Calculated properties

Crystal & Space group & System & Method & Remark & Surface energy [J/m^2] \\
\hline
Ga$_3$RuY$_3$Ge$_2$ & P$\bar{6}$2m, #189 & (10$\bar{1}$0) surface plane, 17.9 Å thick film & WC & doubtful: it includes the strain energy of another functional's geometry & 1.36 \\